The reaction Al-N + H2 → Al-H + H-N of one molecule with one Al-N bond in glassy AlN (averaged over 3 representative bonds) was studied in rev-vdW-DF2 on r²SCAN+rVV10 geometries (remark: the same calculation in r2SCAN+rVV10 missed its lab check on reaction energies; a learned potential made the glass; the search is unsure in glasses with a metal; many such bonds gave no path; at some sites the attacked bond doesn't fully break; at some sites it includes a lasting rearrangement of the glass), where its E(product) − E(empty glass) − E(free molecule) equals 1.09 eV. An O atom (neighbours Ga at 1.80 Å (which has 4 O), Zn at 1.94 Å (4 O), In at 2.12 Å (5 O)) in a-InGaZnO4 cooled at a rate of 270 × 10¹² K/s (non-defective cell, melt-quench realization 2, spectrum broadened by 1 eV, photon energies calibrated using the experimental ZnO peak) was studied in r²SCAN with half a core hole (remark: not checked against measurements; a learned potential made the glass), where its O K-edge absorption cross section at the 1st of 3 peaks equals 0.98 Mb, its oxygen K-edge photoabsorption cross section at peak 2 of 3 equals 0.91 Mb and its peak absorption cross section σ_peak at the oxygen K edge (3rd peak out of 3) equals 0.79 Mb. The initial uptake of bis(ethylbenzene)molybdenum after the inhibitor 3-hexyne (100 Pa; a layer with a one-molecule gap in each cell wherever it stays) on bare Mo(110) surface versus an amorphous Si3N4 surface with 4.3 NH2 per nm² and 4.3 NH per nm² (precursor pressure of 10 Pa) was studied in transition-state theory on rev-vdW-DF2//r²SCAN+rVV10 (no better than guessing on published processes) (remark: this method missed its lab check on sticking probabilities; first steps on ideal surfaces, not a film's selectivity; one patch of a glass that a learned potential made; the slab has a lower form; this approach missed its lab check on selectivity; uptake on Mo(110) is rough; uptake on Si3N4 is rough), where its lg of the substrate-to-substrate uptake rate ratio, Mo(110) divided by Si3N4, T = 150 °C equals 14.9, its lg of the substrate-to-substrate uptake rate ratio, Mo(110) divided by Si3N4, T = 250 °C equals 12.2 and its lg of the substrate-to-substrate uptake rate ratio, Mo(110) divided by Si3N4, T = 350 °C equals 10.4. Within RPBE ΔSCF on r²SCAN+rVV10 geometries, a surface Ni atom (bonded to H and 4 Si; 0.1 Å above the adsorbate-free surface's top heavy atom) beside intact adsorbed SiH3Cl on bare Pnma-NiSi(010) (shortest cell edge along b) (at a coverage of 0.89/nm²) (remark: its lab check passed, but had no case like this; the thin slab distorts; the surface is metastable, as it has a lower form; partly dissociated, with a bond stretched by over 18%; its calibration, in a metal, may not carry over; at best metastable, as a reacted form is lower) is found to have a Ni 2p3/2 binding energy (referenced to the Fermi level, calibrated to one measured line) of 852.88 eV. Within HSE06 hybrid DFT, a near-interface O vacancy in SiO2/4H-SiC(11-20) (at a depth of 3.0 Å in amorphous SiO2 from interface 2, 2-fold coordinated by Si) (remark: one site in one model; one charge is only metastable; this method missed its lab check; includes rebonding) is found to have a Franck–Condon level for +1 → 0 above the valence band top of 4H-SiC of 1.66 eV, an ionic relaxation energy in charge state 0 after a vertical transition from charge state +1 of 2.12 eV and an offset ΔQ of the potential energy minima in the configuration coordinate diagram, +1/0 of 4.4 amu^½ Å. The H–F complex (H_i–F_O) in HZO (#7) (polar orthorhombic phase, Hf and Zr in alternate (001) planes, charge -1, spin 1/2, on the O site with 1 Hf and 2 Zr at a mean 2.11 Å, about C1 symmetry, nucleus: Zr with 6 O at 2.12 to 2.48 Å, 1 F at 2.15 Å and 1 H at 2.16 Å, with the most spin) was studied in HSE06 hybrid DFT (remark: this charge is never the stable one), where its atomic spin population (Voronoi partitioning) equals 0.365 electrons, its s-projected spin magnetization within the atom's PAW sphere equals 0.035 electrons, its local p-channel spin population (PAW-sphere projection) equals 0.001 electrons, its d contribution to the site's PAW-sphere spin magnetisation equals 0.267 electrons and its f-orbital spin population in the atom's PAW sphere equals 0.001 electrons. the Si–O bond-breaking step in the wet etching of SiO2 (modeled by the Si(OH)F2-OSiH3 cluster) by aqueous HF with acetic acid (associative route in 1 M pre-associated etchant with 3 extra explicit solvent waters) was studied in LC-ωPBE-D3(BJ)/SMD//B3LYP-D4 (remark: this method missed its lab check; the change with temperature is unreliable), where its log₁₀(k_TST/s⁻¹) per bond (80 °C, [preassociated etchant] = 1 M) equals 5.5. the reaction Al(acac)(CH3)2* → Al(acac)(CH3)* + CH3* on Al/Ir-terminated IrAl(110) (acac: acetylacetonate) was studied in harmonic transition-state theory on rev-vdW-DF2 (remark: this method missed its lab check on barriers), where its log10 of the reverse rate coefficient in s⁻¹ per surface site at 300 °C, for unit coverages of the reacting species equals 4.8 and its log10 of the reactive uptake coefficient per gas-surface collision at T = 300 °C equals 0.0.